Simulation summary

| compound | symmetry | system | theory | remark | result |
|---|---|---|---|---|---|
| (010)-oriented ordered Hf₀.₅Zr₀.₅O₂ surface | Pc | 10.5-Å-thick slab | HSE06 | doubtful: the cells may differ in a second way, such as a distortion that only some of them made, so their differences needn't come from the stated change | computed energy band gap 5.5 eV |
| ordered IrIn₁.₂₅Ga₀.₇₅ | P-43m | - | LDA | - | N(E) within ~0.4 eV of EF 0.479 states/eV per atom |
| RhAl3 | P4/mmm | (110) surface, 10.1 Å film | PBE | - | surface formation energy 1.5 J m-2 |
| scandium gallium nitride Sc₂GaN₃ | I4/mmm | (001) slab, 19.7-Å-thick slab | LDA | doubtful: it includes the strain energy of another functional's geometry | surface formation energy 1.3 J m-2 |
| GaAl3As3Bi | R3m | neutral Al vacancy (next to 1 As and 3 Bi), 32-atom cell, from the pure elements | r2SCAN | - | formation energy E_f 1.1 eV |
| gallium aluminum arsenide GaAl₂As₃ | P3m1 | neutral arsenic vacancy defect (next to 3 Al and 1 Ga), +1% biaxial strain in the (0001) plane (cubic {111}), 54-atom supercell, referenced to the pure elements | PET-OMat-S+D3(BJ) (machine-learned potential) | - | formation energy E_f 3.7 eV |
| Rh-Cu-Pd compound Rh₃Cu₂Pd | P-62m | - | PET-OMat-S (machine-learned potential) | - | ΔHf 0.1 eV/atom |
| Mg₃ZnCd₂S₃Se₃ | P31m | - | PBE | - | electron effective mass 0.15 m₀ |